When In5AlN6 (R3) is calculated with r²SCAN, the cell length a is 6.009 Å, the unit-cell parameter c is 16.79 Å, the density is 6.502 g/cm3 and the ⟨dNN⟩ is 2.043 Å.
When BeHg3S2Se2 (Fmm2, #42) is calculated with HSE06, the cell length a is 8.142 Å, the unit cell dimension b is 8.238 Å, the unit-cell parameter c is 11.44 Å, the density is 7.210 g/cm3, the ⟨dNN⟩ is 2.323 Å and the shortest Be nearest-neighbour distance is 2.105 Å.